Calculated properties

Compound; Symmetry; experiment; Functional; Result
Mn4Zn3N8; P3m1, trigonal; -; r2SCAN; "mass density 5.63 g/cc; cohesive energy of the solid 3.85 eV per atom; N(E_F) 0.169 per eV per atom"
Nb2TiZrN5; Cm, monoclinic; -; r2SCAN; "mass density 6.38 g/cc; E_hull (compound itself excluded from the hull) 82 meV atom⁻¹; cohesive energy of the solid 6.71 eV per atom; N(E_F) 0.31 per eV per atom"
Ca15TcO32; I4/mmm, tetragonal; -; r2SCAN; "mass density 3.49 g/cc; E_hull (compound itself excluded from the hull) 257 meV atom⁻¹; cohesive energy of the solid 4.60 eV per atom"
Hf3C2As2; P-3m1; -; r2SCAN; "mass density 10.71 g/cc; E_hull (compound itself excluded from the hull) 183 meV atom⁻¹; cohesive energy of the solid 6.52 eV per atom; N(E_F) 0.43 per eV per atom"
V2PbO7; C2, monoclinic; -; r2SCAN+U; "mass density 4.57 g/cc; E_hull (compound itself excluded from the hull) 52 meV atom⁻¹"
Rh8Mg2CsGe2As3; P4/mmm, tetragonal; -; r2SCAN; "mass density 8.17 g/cc; E_hull (compound itself excluded from the hull) 76 meV atom⁻¹; cohesive energy of the solid 4.57 eV per atom; N(E_F) 0.36 per eV per atom"
alpha-Zn3P2; -; density 4.54 g/cm³ (tetragonal, calculated from unit cell); r2SCAN; "mass density 4.69 g/cc; E_hull (compound itself excluded from the hull) -73 meV atom⁻¹; cohesive energy of the solid 2.51 eV per atom"
WSc2O6; P42/mnm, tetragonal; -; r2SCAN+U; mass density 5.82 g/cc
AlGa; Cmcm, orthorhombic; -; r2SCAN; "mass density 4.80 g/cc; cohesive energy of the solid 3.16 eV per atom; N(E_F) 0.352 per eV per atom"
NaNi18CuIn41; P1; -; r2SCAN; "mass density 8.28 g/cc; E_hull (compound itself excluded from the hull) 40 meV atom⁻¹; cohesive energy of the solid 3.22 eV per atom; N(E_F) 0.24 per eV per atom"
cubic pyrochlore Y2Ge2O7; -; -; PBEsol; "mass density 5.94 g/cc; E_hull (compound itself excluded from the hull) -58 meV atom⁻¹"
CdSe2; Pnnm, orthorhombic; -; r2SCAN+rVV10; "mass density 5.96 g/cc; E_hull (compound itself excluded from the hull) 60 meV atom⁻¹; cohesive energy of the solid 2.66 eV per atom"
Hf7ThSc6N14; R-3, rhombohedral; -; r2SCAN; "mass density 9.67 g/cc; E_hull (compound itself excluded from the hull) 52 meV atom⁻¹; cohesive energy of the solid 7.08 eV per atom; N(E_F) 0.23 per eV per atom"
AlGa2Tc; P42/mnm, tetragonal; -; r2SCAN; "mass density 6.04 g/cc; E_hull (compound itself excluded from the hull) 153 meV atom⁻¹; cohesive energy of the solid 4.07 eV per atom; N(E_F) 0.47 per eV per atom"
SrRuO5; P-1, triclinic; -; r2SCAN; "mass density 4.38 g/cc; E_hull (compound itself excluded from the hull) 96 meV atom⁻¹; cohesive energy of the solid 4.64 eV per atom"
Th2SiC; P63/mmc, hexagonal; -; r2SCAN; "mass density 9.00 g/cc; E_hull (compound itself excluded from the hull) 224 meV atom⁻¹; cohesive energy of the solid 6.40 eV per atom; N(E_F) 0.78 per eV per atom"
Ga2Be4Th5Si5; P3m1, trigonal; -; r2SCAN; "mass density 7.74 g/cc; cohesive energy of the solid 5.22 eV per atom; N(E_F) 0.268 per eV per atom"
MgTeO3; P6322, hexagonal; -; r2SCAN+rVV10; "mass density 4.53 g/cc; E_hull (compound itself excluded from the hull) 25 meV atom⁻¹; cohesive energy of the solid 4.51 eV per atom"
NiPd3; I4/mmm; -; r2SCAN; "mass density 11.20 g/cc; E_hull (compound itself excluded from the hull) 44 meV atom⁻¹; cohesive energy of the solid 4.22 eV per atom; N(E_F) 1.07 per eV per atom"
Ba4La8Fe8O29; P2; -; r2SCAN+U; mass density 6.54 g/cc
Be3Ag2O4; R-3m, rhombohedral; -; r2SCAN; "mass density 5.74 g/cc; E_hull (compound itself excluded from the hull) 200 meV atom⁻¹; cohesive energy of the solid 5.00 eV per atom"
zincite (ZnO); -; density 5.61 g/cm³ (theoretical density), cohesive energy 174 kcal/mol; r2SCAN; "mass density 5.72 g/cc; cohesive energy of the solid 3.79 eV per atom"
CsLiNi12Sb2O18; C2/m; -; r2SCAN+U; "mass density 5.77 g/cc; E_hull (compound itself excluded from the hull) 31 meV atom⁻¹"
AlCdMgLiO4; Pc, monoclinic; -; r2SCAN; "mass density 4.11 g/cc; E_hull (compound itself excluded from the hull) 56 meV atom⁻¹; cohesive energy of the solid 4.90 eV per atom"